DFT results

PET-OMat-S+D3(BJ) (machine-learned potential) predicts that ordered Ge0.5Si0.5O2 [No. 65] (ε_biax = +1% in the (001) plane) has a volume per atom of 8.8 Å³ per atom.